First-principles data

cubic boron nitride [F-43m], B-site Mn, charge +1, spin 1/2, about D2d symmetry, nucleus: B with 4 N at 1.55 to 1.57 Å, 4.44 Å from the atom with the most spin, mean of 4 alike by HSE06 (remark: in a test radical the isotropic part was over 25% off the all-electron value) => principal ¹¹B hyperfine value (smallest in size) 0.02 MHz, principal ¹¹B hyperfine value (middle in size) 0.12 MHz, principal ¹¹B hyperfine value (largest in size) 0.91 MHz, core-polarization part of the isotropic ¹¹B hyperfine coupling -0.01 MHz